Computed values

[PBE+D3(BJ)] HfZrVTe6 (space group P3m1), +1.5% uniaxial strain along [1-100]: density of states N(E) averaged over approximately EF ± 0.2 eV = 0.486 states/eV per atom, spin polarization near the Fermi level = 42.18 %, largest local magnetic moment (spin contribution) = 1.365 μ_B, uniaxial normal stress (compression negative) = 0.856 GPa
[GGA-PBEsol] Lu2MnS4 (space group Fd-3m, #227), +1.5% [110] uniaxial strain, lateral dimensions fixed: average nearest-neighbour interatomic distance = 2.481 angstrom, shortest S nearest-neighbour distance = 2.408 angstrom, maximum distance from S to its first-shell neighbors = 2.662 angstrom
[GGA-PBEsol] TlBiS2 (space group R-3m): lowest optical phonon frequency at Γ (imaginary shown as negative) = 42.87 cm^-1
[GGA-PBE] AlTaSi2 (space group R3m), at 8 GPa: a-axis length = 3.612 angstrom, unit-cell parameter c = 17.23 angstrom, ρ = 6.758 g/cc, average nearest-neighbour interatomic distance = 2.486 angstrom, average distance from the Al site to its 6 nearest neighbors = 2.520 angstrom